BaAcCu2O5 in P4/mmm by DFT-r2SCAN -> calculated bandgap 0.00 eV
Na2ZnTiO4 in C2 by the Bethe-Salpeter equation (on r²SCAN's bands) -> BSE binding energy of the lowest singlet exciton 1.318 eV, splitting between the lowest singlet and the lowest bright exciton 399 meV, E(first non-dark singlet) − E(S1) 0.000 meV, total oscillator strength f_tot of the first bright exciton 0.35 per nm³, f_osc (first bright exciton, optimal polarization) 1.0 per nm³, ΔEST 124.3 meV
KAu in P6_3/mmc by DFT-r2SCAN -> density ρ 5.32 g/cc, atomization energy per atom 2.36 eV per atom
K2NiXeO6 in Fm-3m by r²SCAN+U -> largest atomic magnetic moment 1.73 Bohr magnetons, magnetic polarization J 0.00 T, min(E_non-FM) − EFM -34 meV per magnetic atom
Be2HCl3 in Cmcm by r²SCAN+rVV10 -> density ρ 1.67 g/cc, energy relative to competing phases 40 meV/atom, atomization energy per atom 3.60 eV per atom
YNbN2I2 in C2/m by DFT-HSE06 -> calculated bandgap 2.70 eV
CuCl2 in Cc by r²SCAN+rVV10 -> E_form -0.77 eV per atom [observed: CuCl2 (C2/m): formation enthalpy = -220.1 kJ/mol (298 K)]
LiBi2O2Br3 in I4/mmm by r²SCANh -> magnetic moment 0.00 μB/atom
Cr2SiO4 in Fddd by r²SCAN+U -> current spin polarization along the optimal direction 0.0 %, maximal altermagnetic spin-splitting energy 0.00 eV, avg. altermagnetic splitting ΔE_avg 0.000 eV, altermagnetic (AM) stabilisation energy ΔE = min(E_non-AM) − min(EAM) -2.4 meV per magnetic atom
alpha-AlPO4 by DFT-HSE06 -> calculated direct band gap 7.74 eV, density ρ 2.51 g/cc, energy relative to competing phases 8 meV/atom [observed: density = 2.57 g/cm³ (printed as specific gravity)]
CsVI3 in P6_3/mmc by r²SCAN+U -> magnetic moment 0.00 μB/atom
Rb2Ti5O8N2 in Cm by DFT-HSE06 -> calculated bandgap 3.32 eV
Ba2LuNbO6 in I4/m by DFT-r2SCAN -> ion-clamped dielectric constant (r²SCAN) 4.54
RbMn2CuP2 in P4/nmm by r²SCAN+rVV10 -> E_form -0.49 eV per atom
Gd2CoGe2 in C2/m by DFT-r2SCAN -> density ρ 8.44 g/cc, energy relative to competing phases 1 meV/atom, atomization energy per atom 4.84 eV per atom, DOS at EF 0.42 per eV per atom
Hg5Br3Cl in Cm by DFT-HSE06 -> calculated direct band gap 2.54 eV
Cs2PdI2Cl4 in I4/mmm by r²SCAN+rVV10 -> density ρ 4.43 g/cc, energy relative to competing phases -26 meV/atom, atomization energy per atom 2.94 eV per atom
Rb2TlAl3F12 in R-3m, spin-unpolarized by DFT-r2SCAN -> V/N 14.7 Å³/atom
VPdSi in Pnma by DFT-r2SCAN -> density ρ 7.21 g/cc, energy relative to competing phases 56 meV/atom, atomization energy per atom 5.06 eV per atom, DOS at EF 0.10 per eV per atom
TaFeAs in Pnma, no spin by DFT-r2SCAN -> V/N 13.7 Å³/atom
PbCdTi2O6 in P-3 by DFT-r2SCAN -> density ρ 5.98 g/cc, atomization energy per atom 5.56 eV per atom
DyMgCu2 in Fm-3m by DFT-PBE -> modulus of elasticity in shear 17 GPa, Young's modulus 47 GPa
NaSnTeI in P4/nmm by DFT-HSE06 -> calculated direct band gap 0.69 eV
MgVHO2 in P4/mmm by DFT-r2SCAN -> calculated bandgap 0.17 eV